Computed values

Within HSE06 (relaxed in HSE06), a substitutional chlorine impurity (Cl_O) in amorphous In-Ga-Zn-O of composition In:Ga:Zn = 5:1:3 (remark: a learned potential made the glass; not checked against measurements; a lower hop is often missed; one hop doesn't show how mobile it is) is found to have a standard deviation over sites of the lowest single-hop barrier (charge +1, Cl moves to another place) of 0.70 eV.

zinc telluride (ZnTe) (space group No. 216) (pure shear stress on the (111) plane in the [1-10] direction) was studied in r2SCAN meta-GGA, where its volume change (at 21% shear strain) equals -1.0 %, its volume change (at 24.5% shear strain) equals -1.5 %, its volume change (at 28% shear strain) equals -2.1 %, its volume change (at 31.5% shear strain) equals -2.7 %, its volume change (at 35% shear strain) equals -3.4 % and its volume change (at 38.5% shear strain) equals -4.2 %.

Within r²SCAN+rVV10//rev-vdW-DF2, *RuOF4 → *RuOF3 + *F on Ru(0001) predosed with boron to 23.6 atoms nm⁻² (A = 1.02 nm²) (remark: the same calculation in rev-vdW-DF2 missed its lab check on clean surfaces' barriers; it may split as it lands; the layer has a lower arrangement that the search missed; the search may have missed a lower arrangement of the layer) is found to have an activation barrier from the adsorbed reactant of 0.51 eV.

N on O's site next to a vacancy of O in α-SnO (space group P4/nmm) (charge +1) was studied in r2SCAN meta-GGA, where its Bader charge of Sn (mean over 2 atoms 1.9 Å from the defect's centre) equals 1.18 e, its Bader charge of O (mean over 2 atoms 2.7 Å from the defect's centre) equals -1.31 e, its Bader charge of O (one atom 3.1 Å from the defect's centre) equals -1.31 e, its Bader charge of O (one atom 3.2 Å from the defect's centre) equals -1.31 e, its Bader charge of Sn (mean over 2 atoms 3.2 Å from the defect's centre) equals 1.25 e and its Bader charge of Sn (one atom 3.3 Å from the defect's centre) equals 1.25 e.

A C dopant on an O site neighboring a La dopant on a Zr site in ordered Hf0.5Zr0.5O2 (space group No. 7) (polar orthorhombic phase, Hf and Zr in alternate (001) planes, charge 0, spin 1/2, on the O site with 1 Hf and 2 Zr at a mean 2.11 Å, about C1 symmetry, nucleus: C with 1 O at 1.44 Å, 1 Hf at 2.16 Å, 2 Zr at 2.18 to 2.88 Å and 1 La at 2.53 Å, part of the defect and with the most spin) was studied in HSE06 hybrid DFT, where its isotropic ¹³C hyperfine coupling a equals 63.5 MHz, its axial ¹³C hyperfine coupling b (A∥ = a + 2b) equals 62.2 MHz, its net spin on the atom (in its Voronoi cell) equals 0.685 electrons, its net s spin on the atom (in its PAW sphere) equals 0.020 electrons and its net p spin on the atom (in its PAW sphere) equals 0.336 electrons.

Within TASK, an O vacancy near the interface of SiO2 on the polar faces of Al0.25Ga0.75N (4.7 Å deep in a-SiO2 on N-face Al0.25Ga0.75N (000-1), interface 2, 2 Si neighbours) (remark: one site in one model; a metastable level in HSE06; its rebonding leaves an atom further out short of a bond; the same calculation in HSE06 missed its lab check) is found to have a transition level above valence band of Al0.25Ga0.75N (+2/+1) of 1.89 eV and a transition level above valence band of Al0.25Ga0.75N (+1/0) of 0.66 eV.

Within GGA-PBEsol, the band of the Si-O stretch of OH bonded to Si (mixed with the bend of OH bonded to Si; motion of the slab's own bonds; the highest in wavenumber of 3 such; one mode per cell) at the reacting site after the step O-H* + SiMe3Cl → O-SiMe3* + HCl on amorphous SiO2 with 4.1 OH per nm² (1.5 nm² cell) (remark: not checked against measurements; one small patch, and a learned potential made the glass; the product may have lower forms) is found to have an infrared intensity (per cell, field normal to the surface) of 2.8 km/mol.

An O atom (bonded to 1 Al at 1.74 Å and 2 Hf at 2.09 to 2.32 Å; 2.6 Å from the defect's centre; 1.0 Å into the amorphous HfO2 from the interface) at an O vacancy with added H (charge -1; 0.3 Å into the amorphous HfO2 from the interface) in a stack of amorphous HfO2/amorphous Al2O3 heterostructure was studied in HSE06 hybrid DFT (remark: one small model of the interface; includes a wider rearrangement of the stack), where its intrinsic-atomic-orbital (IAO) charge of O (ground state) equals -0.87 e.

A freestanding (0001) thin film (t = 3.01 nm) of titanium (Ti) (space group No. 194) (13-layer slab) was studied in RPBE on rescaled r²SCAN geometries (remark: this method missed its lab check on elements' work functions), where its work function equals 3.98 eV.

Within DD-RSH-CAM, a Pt dopant on a Pb site in galena (lead sulfide) (remark: spin-orbit coupling matters here, and is left out; less sure for a partly filled d or f shell; this method missed its lab check) is found to have a transition level above valence band (0/-2) of 0.26 eV and a transition level below conduction band (0/-2) of 0.32 eV.

Within PBE0-D3(BJ)//ωB97X-D3(BJ), the product complex of the gas-phase reaction Al(CH3CH(CH3)O)(CH3)2 + SiF(OSiH3)3 → Al(CH3CH(CH3)O)(CH3)F + Si(CH3)(OSiH3)3 (singlet; second reactant: a molecular model of a fluoride; surface modeled: silica) (remark: not checked against measurements) is found to have an enthalpy at 298 K relative to the separated reactants of -157.8 kJ/mol.

Within RPBE//rev-vdW-DF2, the reaction of adsorbed cyclo[C(O)CCHCHCHCH] with adsorbed O to adsorbed cyclo[C(O)CCCHCHCH] and OH on Ir(100) (remark: not checked against measurements) is found to have a reaction energy (each species adsorbed separately) of -0.22 eV.